Computed values

adsorbed Rh(CH2CHCHCH2) on Rh(211)
functional: r2SCAN+rVV10//rev-vdW-DF2
remark: the same calculation in rev-vdW-DF2 missed its lab check; the slab's lower magnetic state isn't used
formation energy (reference species: Rh(s), CH4(g), H2(g)): 2.61 eV

MoF2 adsorbed on O-precovered Mo(110) with 6.2 O atoms per nm², lateral cell area: 1.12 nm²
functional: rev-vdW-DF2
remark: this method missed its lab check on clean surfaces; the layer rearranges into a higher form than its reference, and a lower one may exist
formation energy (reference species: Mo(s), HF(g), H2(g)): -0.95 eV
shift in adsorption energy vs. the clean surface (positive if weaker): 0.97 eV

adsorbed Ru(C2H4) on Ru(0001)
functional: RPBE//rev-vdW-DF2
remark: the same calculation in rev-vdW-DF2 missed its lab check
formation energy (reference species: Ru(s), CH4(g), H2(g)): 3.11 eV

interstitial Cl in amorphous InGaZnO4 (cooled at 3 K/ps), at a site where it rests at charge -1 as a chloride ion, with Cl bonded to Zn at 2.33 Å, Ga at 2.35 Å, Fermi level at the conduction band minimum, against ½Cl2
functional: HISS
remark: a learned potential made the glass; not checked against measurements; one site in one model
formation energy at charge -1: -0.90 eV